- MgO [Fm-3m], B on Mg's site next to Li on Mg's site, charge 0, Cs symmetry, local vibrational mode: the 3rd highest of 4, mostly of atoms other than the defect's B and Li: r2SCAN (remark: its lab check passed, but had no case like this) Δω$_{harm}$ (¹¹B→¹⁰B at defect B) 2.1 1/cm
- zincblende AsGa, N$_{\mathrm{As}}$-Ga$_{\mathrm{As}}$ complex, charge -2, Cs symmetry, local vibrational mode: the 3rd highest of 3: r2SCAN harmonic ¹⁴N → ¹⁵N isotope shift for the defect N atom -13.0 1/cm
- wurtzite GaN [P63mc], Be on Ga's site next to Be on Ga's site, charge -1, Cs symmetry, local vibrational mode: the 8th highest of 9, in a phonon gap: r2SCAN (remark: its lab check passed, but had no case like this) harmonic ¹⁴N → ¹⁵N isotope shift for an N atom 1.72 Å from the defect Be atom -4.9 1/cm
- 2H-S$_2$W [P6$_3$/mmc, hexagonal], V$_{\mathrm{W}}$-C$_{\mathrm{S}}$ complex, 2H polytype, at the measured lattice, charge 0, C1 symmetry, local vibrational mode: the 5th highest of 6, mostly of atoms other than the defect's C, in a phonon gap: r2SCAN (remark: its lab check passed, but had no case like this) ¹²C→¹³C isotope shift of the harmonic frequency for the defect's C atom -0.3 1/cm, harmonic isotope shift for ³²S → ³⁴S at an S atom 1.80 Å from the defect's C -3.3 1/cm
- zincblende GaP, Si$_{\mathrm{Ga}}$-N$_{\mathrm{P}}$ complex, charge 0, C3v symmetry, local vibrational mode: the highest of 2, shared by the defect's N and Si: r2SCAN harmonic vibrational frequency shift on substituting ³⁰Si for the defect's ²⁸Si -6.1 1/cm, harmonic ¹⁴N → ¹⁵N isotope shift for the defect N atom -12.1 1/cm
- alpha-quartz GeO$_2$, Si$_{\mathrm{Ge}}$-Hf$_{\mathrm{Ge}}$ complex, charge 0, C1 symmetry, local vibrational mode: the 7th highest of 9, in a phonon gap: r2SCAN (remark: its lab check passed, but had no case like this) harmonic vibrational frequency shift on substituting ³⁰Si for the defect's ²⁸Si -2.5 1/cm
- 4H-CSi, N$_{\mathrm{i}}$-As$_{\mathrm{Si}}$ complex, 4H polytype, charge 0, C1 symmetry, local vibrational mode: the 2nd highest of 2: r2SCAN (remark: may lie within the host's longitudinal optical band) harmonic ¹⁴N → ¹⁵N isotope shift for the defect N atom -7.3 1/cm
- cubic O$_3$Y$_2$ [Ia$\bar{3}$, cubic], Si$_{\mathrm{Y}}$-Al$_{\mathrm{Y}}$ complex, charge +1, C1 symmetry, local vibrational mode: the 3rd highest of 5, mainly a stretch of O-Si: r2SCAN (remark: its lab check passed, but had no case like this) harmonic vibrational frequency shift on substituting ³⁰Si for the defect's ²⁸Si -8.5 1/cm, harmonic isotopic shift on replacing ¹⁶O with ¹⁸O at a site 1.69 Å from the defect's Si -20.3 1/cm
- HfZrO$_4$ (hafnium zirconium oxide) [Pc, monoclinic], H$_{\mathrm{i}}$-Ti$_{\mathrm{Hf}}$ complex, polar orthorhombic phase, Hf and Zr in alternate (001) planes, charge -3, C1 symmetry, local vibrational mode: the 2nd highest of 3: r2SCAN harmonic frequency shift on replacing the defect's hydrogen with deuterium -387.6 1/cm, ratio of harmonic wavenumbers before and after replacing the H atom in the defect with deuterium 1.394
- diamond-cubic Ge [Fd-3m], Al on Ge's site next to interstitial H, at the measured lattice, charge 0, Cs symmetry, local vibrational mode: the highest of 5, an asymmetric Ge-H-Al stretch: r2SCAN (remark: the cell may be too small; rough, as the stretch pulls hard on its neighbours) harmonic frequency shift on replacing the defect's hydrogen with deuterium -611.8 1/cm, ratio of harmonic wavenumbers before and after replacing the H atom in the defect with deuterium 1.408
- diamond (C), C$_{\mathrm{i}}$-Sn$_{\mathrm{C}}$ complex, charge -2, Cs symmetry, local vibrational mode: the 2nd highest of 6 found about its light atoms: r2SCAN (remark: the defect has a further local mode, which wasn't calculated) ¹²C→¹³C isotope shift of the harmonic frequency for the defect's C atom -37.3 1/cm
- cubic O$_3$Sc$_2$, V$_{\mathrm{Sc}}$-Al$_{\mathrm{Sc}}$ complex, charge 0, C1 symmetry, local vibrational mode: the 2nd highest of 2 found about its light atoms, mostly of atoms other than the defect's Al and O: r2SCAN (remark: its lab check passed, but had no case like this; may lie within the host's longitudinal optical band) harmonic isotopic shift on replacing ¹⁶O with ¹⁸O at a site 1.81 Å from the defect's Al -10.1 1/cm
- 2H-Se$_2$W, O$_{\mathrm{Se}}$-Cl$_{\mathrm{Se}}$ complex, 2H polytype, at the measured lattice, charge 0, Cs symmetry, local vibrational mode: the 3rd highest of 4: r2SCAN isotopic shift in harmonic frequency when the defect's ¹⁶O is replaced by ¹⁸O -26.0 1/cm, isotope shift of the harmonic wavenumber for ³⁷Cl in place of ³⁵Cl at the defect's Cl -0.4 1/cm
- alpha-Al$_2$O$_3$ [R$\bar{3}$c, rhombohedral], Si$_{\mathrm{Al}}$-Si$_{\mathrm{Al}}$ complex, charge -2, C3 symmetry, local vibrational mode: the 2nd highest of 2: r2SCAN (remark: its lab check passed, but had no case like this; may lie within the host's longitudinal optical band) harmonic vibrational frequency shift on substituting ³⁰Si for the defect's ²⁸Si -5.1 1/cm
- HfO$_2$ (hafnium oxide) [Pca2$_1$, orthorhombic], H$_{\mathrm{i}}$-La$_{\mathrm{Hf}}$ complex, charge -2, C1 symmetry, local vibrational mode: the 2nd highest of 3: r2SCAN harmonic frequency shift on replacing the defect's hydrogen with deuterium -315.8 1/cm, ratio of harmonic wavenumbers before and after replacing the H atom in the defect with deuterium 1.363, harmonic isotopic shift on replacing ¹⁶O with ¹⁸O at a site 2.27 Å from the defect's H -1.9 1/cm
- α-SnO [P4/nmm], interstitial H next to interstitial H, charge +2, C1 symmetry, local vibrational mode: the 3rd highest of 6, a bend or wag of H across its bond to O: r2SCAN (remark: the structure may be metastable in r2SCAN) harmonic isotopic wavenumber shift for H → D substitution at both H sites of the defect -292.9 1/cm, harmonic H/D frequency ratio with both H atoms of the defect replaced by D 1.397
- c-In$_2$O$_3$, W$_{\mathrm{In}}$-N$_{\mathrm{O}}$ complex, charge +2, C1 symmetry, local vibrational mode: the 2nd highest of 6, mostly of atoms other than the defect's N: r2SCAN (remark: its lab check passed, but had no case like this) harmonic ¹⁴N → ¹⁵N isotope shift for the defect N atom -1.2 1/cm
- zincblende GeSi, V$_{\mathrm{Si}}$-C$_{\mathrm{Si}}$ complex, an ordered alloy, charge +1, Cs symmetry, local vibrational mode: the highest of 3: r2SCAN (remark: the cell may be too small; may depend on the cell's size and k-points) ¹²C→¹³C isotope shift of the harmonic frequency for the defect's C atom -19.9 1/cm
- wurtzite OZn [P6$_3$mc, hexagonal], Si$_{\mathrm{Zn}}$-Cu$_{\mathrm{Zn}}$ complex, charge +1, C1 symmetry, local vibrational mode: the 4th highest of 6, mostly of atoms other than the defect's Si: r2SCAN (remark: its lab check passed, but had no case like this) harmonic vibrational frequency shift on substituting ³⁰Si for the defect's ²⁸Si -1.1 1/cm
- 2H-MoS$_2$ [P6$_3$/mmc, hexagonal], O$_{\mathrm{S}}$-F$_{\mathrm{S}}$ complex, 2H polytype, at the measured lattice, charge +1, C3v symmetry, local vibrational mode: the 3rd highest of 3, mostly of atoms other than the defect's O and F, in a phonon gap: r2SCAN (remark: its lab check passed, but had no case like this) isotopic shift in harmonic frequency when the defect's ¹⁶O is replaced by ¹⁸O -0.4 1/cm